Simulation summary

wurtzite beryllium oxide (P6_3mc, #186), boron dopant on a beryllium site (B_Be), charge +1, atom: Be with 4 O at 1.63 to 1.72 Å, 2.7 Å from the defect
functional: HSE06 ΔSCF on r²SCAN geometries
remark: such values missed their lab check, which had only other elements
Be 1s core-level binding energy shift from the defect-free crystal: 0.82 eV